Simulation summary

## P8O17 (P21/m)
r2SCAN+rVV10 results
shear modulus: 29 GPa
Young's modulus: 71 GPa

## Li7Fe4Co4As8 (Pmm2), double counting: fixed, kelvin: 600
PBEsol+DMFT at 600 K with a fixed double counting, paramagnetic results
paramagnet's gap by DMFT: 0.0 eV
mass enhancement by DMFT: 1.60
electronic heat capacity coefficient γ by DMFT, per formula unit: 34.2 mJ/(mol K²)
paramagnet's largest lasting local moment along one axis by DMFT: 0.70 μB
largest instantaneous local moment along one axis by DMFT: 1.99 μB

## Na2Hg2O2(O2) (P-1)
hybrid DFT (HSE06) results
computed band gap: 1.61 eV

## V4SbTe3 (P63/mmc)
r2SCAN+rVV10 results
magnetic moment: 0.00 μB/atom

## Re2Mn2C (P-3m1)
DFT (r2SCAN) results
formation energy: 0.03 eV/atom

## Ge3Si (R-3m)
DFT (r2SCAN) results
density: 4.72 g/cm³
energy above competing phases: 172 meV/atom
cohesive energy: 3.90 eV/atom
states at Fermi level: 0.27 per eV per atom

## Mn2CrWO6 (P1)
r2SCAN+U results
shear modulus: 58 GPa
Young's modulus: 155 GPa

## Ti4MoOs3 (Im-3m)
DFT (r2SCAN) results
magnetic moment: 0.00 μB/atom

## Cu2O(SeO4) (C2/c)
r2SCAN+U results
magnetic moment: 0.00 μB/atom

## Y2MoO5 (P4/m)
DFT (r2SCAN) results
bulk modulus: 161 GPa

## PON (I212121)
diffusion Monte Carlo on cohesion (with LDA's fixed nodes, against r2SCAN+rVV10) results
correction by diffusion Monte Carlo to the cohesive energy: -0.11 eV per atom

## HoTi3Sn (P4/nmm)
DFT (r2SCAN) results
remark: 4f levels left out
computed band gap: 0.00 eV

## LiGe2P3 (Cmc21)
hybrid DFT (HSE06) results
formation energy: -0.21 eV/atom

## Li4AsN3 (Ibca)
hybrid DFT (HSE06) results
computed least direct gap: 4.49 eV

## GaHfN (Pm)
DFT (r2SCAN) results
volume: 14.0 Å³/atom

## MgMo3Co4Ge4 (I-42m)
r2SCAN+rVV10 results
magnetic moment: 0.00 μB/atom